According to Stillinger-Weber (force field), a 2D sheet of MoSe2 (+0.5% in-plane biaxial strain) has a total energy per atom referenced to zero strain of 0.669 meV atom⁻¹ and a mean in-plane 2D stress (positive = tensile) of 0.666 N/m.
According to MACE-MPA-0 (machine-learned potential), MgZn3O4 (P3m1, #156) ((11-20) biaxial strain, ε = -1.2%) has a total energy per atom referenced to zero strain of 1.921 meV atom⁻¹ and a mean in-plane normal stress in the tension-positive convention of -2.049 GPa.
According to PET-OMAD-S (machine-learned potential), Cr4ZnSiC2 (P-6m2) (+1.6% biaxial strain in the (0001) plane) has a total energy per atom referenced to zero strain of 5.461 meV atom⁻¹ and a mean in-plane normal stress in the tension-positive convention of 5.020 GPa.
According to MEAM (force field), MnFe2CoNi8 (Pmm2, #25) (+1.6% (010) biaxial strain, out-of-plane dimension fixed) has a total energy per atom referenced to zero strain of 7.046 meV atom⁻¹ and a mean in-plane normal stress in the tension-positive convention of 6.021 GPa.
According to CHGNet 0.3.0+D3(BJ) (machine-learned potential), NaCuO (I4/mmm, #139) (+3% uniaxial strain parallel to [100]) has a total energy per atom referenced to zero strain of 1.897 meV atom⁻¹ and a uniaxial tensile stress (negative in compression) of 1.338 GPa.
At the MACE-MPA-0 (machine-learned potential) level, MnFeCo (P3m1, #156) (+1.6% uniaxial strain parallel to [11-20]) shows a total energy per atom referenced to zero strain of 1.485 meV atom⁻¹ and a uniaxial tensile stress (negative in compression) of 2.574 GPa.
At the Stillinger-Weber (force field) level, CdHgZn3Te5 (Cm, #8) (+3% axial strain along [001] at fixed cross-section) shows a total energy per atom referenced to zero strain of 5.693 meV atom⁻¹ and a uniaxial tensile stress (negative in compression) of 1.991 GPa.
At the DFT-PBEsol level, orthorhombic BaTiO3 (+1.5% uniaxial strain parallel to [010]) shows a total energy per atom referenced to zero strain of 1.697 meV atom⁻¹ and a uniaxial tensile stress (negative in compression) of 3.034 GPa.